Simulation summary

1. ScxBi1−xVO4 (x = 0.375) (I41/amd, no. 141), random alloy: r²SCAN mixing enthalpy ΔH_mix 19.4 meV atom⁻¹, enthalpic interaction parameter 0.498 eV per shared site, crystallographic density D_x 5.44 g/cc, volume expansion relative to Vegard's rule 0.3 %
2. Bi12GeO20 (I23), Pb on Bi's site: DD-RSH-CAM charge-state transition level (+/-) referenced to the VBM 1.46 eV, charge-state transition level (+/-) under the CBM 2.81 eV